Computed values

When In substituting for Ge in MgGe2Br6 (P-3m1) (1 in 8) is calculated with LDA (remark: doubtful: the moment doesn't fit the electron count, so bands are partly filled on this k-mesh), the net μ_spin per cell is 0.527 μ_B and the largest on-site spin moment is 0.126 μ_B.
We ran WC on HfZn₂GeO₆ (R3, no. 146) and found that its conduction-band effective mass is 0.30 mₑ.
We ran PBE on ScAlN2 (C2/m) and found that its volume per atom is 10.1 Å³/atom.
We ran LDA on a neutral Co-on-Ni antisite (site 1 of 2) in CoNiSi4 (Imma) (24-atom cell, from the pure elements) (remark: doubtful: it includes the strain energy of another functional's geometry) and found that its formation energy E_f is -0.22 eV.
We ran LDA on substitutional Sb on the S site (next to 3 Re) in ReSnS₄ (P6̄m2, no. 187) (1 in every 16 substituted) (remark: doubtful: it includes the strain energy of another functional's geometry) and found that its energy of substitution is 0.38 eV.
We ran r2SCAN on a (111)-oriented surface of body-centered cubic potassium metal (t_film = 16.8 Å) and found that its electronic DOS in a window of about ±0.2 eV centered on the Fermi energy is 0.860 states/eV per atom.
When a 2D slab of CdGeI₄ (Pm, no. 6) (3-layer stack) is calculated with LAK, the E_vac − E_VBM is 5.95 eV.
When Ru2Co3Si5 (P4/mmm) is calculated with r2SCAN, the electronic DOS in a window of about ±0.4 eV centered on the Fermi energy is 0.486 states/eV per atom.
We ran HSE06@PBE on Ga₅InAs₆ (P31m, no. 157) and found that its computed Eg is 0.95 eV.
When a (11-20) film of YB2 (about 10 Å thick, with Hf for the outermost Y) is calculated with WC, the work function Φ is 4.24 eV.
We ran PBEsol on substitutional Au on the Pd site in Al₃PdHf₂ (R3̄m, no. 166) (1 in every 4 substituted) and found that its electronic DOS in a window of about ±0.4 eV centered on the Fermi energy is 0.765 states/eV per atom.
We ran PBE+D3(BJ) on Sb₄Se₃Te₃ (Pm, no. 6) (remark: doubtful: the gap is so narrow that the bands may be inverted) and found that its hole effective mass (harmonic mean over directions) is 0.551 mₑ.